Crystal; Symmetry; Theory; Result
PdOsAs2Se2; P21; r²SCAN+rVV10; "calculated density 9.24 g/cm³; formation energy with respect to competing phases -14 meV atom⁻¹; cohesion energy 4.47 eV/atom"
Zr2CN; R-3m; PBEsol; "electrical resistivity anisotropy ratio (max/min) 1.01; intrinsic (phonon-limited) resistivity along the easy transport direction at 300 K 11.59 μΩ cm; 300 K nanowire resistivity for a square cross section 8 nm on a side 26.1 μΩ cm; Drude transport lifetime τ_tr at T = 300 K 10.0 fs; unscreened plasma energy ħω_p calculated with the PBEsol functional 6.49 eV; phonon-limited electrical resistivity at 77 K from the Ziman formula 0.69 μΩ cm"